Computed values

1. unsupported 6-cation-layer ZrO2 (010) slab cleaved from the antipolar Pbca phase, 10.1 x 5.3 x 5.1 Å reference cell for hkl, uncovered surfaces: r2SCAN on r2SCAN+rVV10 geometries (remark: not checked against measurements; it may have no barrier to the lower form; only metastable) surface energy γ (mean of both faces) 1.72 J/m^2, energy above the bulk monoclinic (P21/c) polymorph 497.8 meV per cation, size of the vacuum-level shift from one face to the other 0.00 eV
2. a free-standing (100) film of 6 cation layers cut from antipolar orthorhombic (Pbca) Hf0.5Zr0.5O2, indexed on a 10.0 × 5.2 × 5.1 Å cell, Hf and Zr in alternate planes, with 2 × (O added as a peroxide) on each face per 27 Å² cell: HSE06 on r2SCAN+rVV10 geometries (remark: not checked against measurements) surface energy γ (mean of both faces, relative to the crystal and free O2 at 0 K) 2.17 J/m^2, excess energy over the bulk monoclinic (P21/c) polymorph and free O2 molecules at 0 K 653.0 meV per cation, parent bulk phase energy with the monoclinic (P21/c) bulk set to zero 55.4 meV per cation, size of the vacuum-level shift from one face to the other 0.01 eV